Q: What does DFT (r2SCAN) give for interstitial Co in diamond-cubic Ge in Fd-3m (charge +1, 2 unpaired electrons)?
A: The on-site force constant of Co (in any direction) is 2.9 eV/Å².